Calculated properties

Calculations on Mo3Co2NiSi3 in P3m1 with DFT (r2SCAN) yield a unit-cell edge length a of 3.795 Å, a unit cell dimension c of 10.20 Å, a D$_{calc}$ of 7.167 g/cm3 and an average nearest-neighbor distance of 2.341 Å.